Within DFT (r2SCAN), RbAl2F7 (rubidium aluminum fluoride) (space group P2/c) is found to have a volume of 12.6 Å³/atom.
GdPtAs (gadolinium platinum arsenide) (space group P-6m2) was studied in DFT (r2SCAN), where its shear modulus equals 40 GPa and its Young's modulus equals 107 GPa.
Th3Pt3As4 (thorium platinum arsenide) (space group I-43d) was studied in hybrid DFT (HSE06), where its calculated band gap equals 1.23 eV.
Within diffusion Monte Carlo on cohesion (with LDA's fixed nodes, against r2SCAN), avogadrite (KBF4) (space group Pnma) is found to have a correction by diffusion Monte Carlo to the cohesive energy of -0.08 eV per atom.
sodium hexahydroxyplatinate(IV) (space group P-3) was studied in r2SCAN+rVV10, where its calculated band gap equals 3.03 eV.
Within r2SCAN+rVV10, Na5CrBr8 (space group Cmmm) (remark: the magnetic order is undecided) is found to have a largest atomic moment of 2.88 μB, a magnetisation of 0.09 T and a lead of parallel spins over the best other order of 0.0 meV per magnetic atom.
Ce2Ti3Ge4 (cerium titanium germanide) (space group P2_1/c) was studied in DFT (PBE), where its density equals 6.80 g/cm³, its energy above competing phases equals -27 meV/atom, its cohesive energy equals 5.13 eV/atom and its states at Fermi level equals 1.31 per eV per atom.
Within DFT (r2SCAN), VCo3Si6 (vanadium cobalt silicide) (space group P-4c2) is found to have a volume of 12.3 Å³/atom.